DFT results

[DFT-PBEsol] CN3Ta3V (P3m1, trigonal): DOS within ~0.2 eV of EF = 0.422 states/eV per atom, G_VRH = 223.6 GPa, Young's modulus E in the Hill approximation = 549.9 GPa, C11 = 620.1 GPa, C12 = 206.5 GPa, C13 = 144.1 GPa
[DFT-r2SCAN] BCd2 (P-3m1, trigonal): DOS within ~0.2 eV of EF = 0.284 states/eV per atom, orientationally averaged unscreened plasma frequency = 7.684 eV, ab-plane unscreened plasma frequency = 7.958 eV, ħω_p,c = 7.105 eV, orientation-averaged ρλ product = 10.37 10⁻¹⁶ Ω m², ρλ perpendicular to the c-axis = 9.741 10⁻¹⁶ Ω m²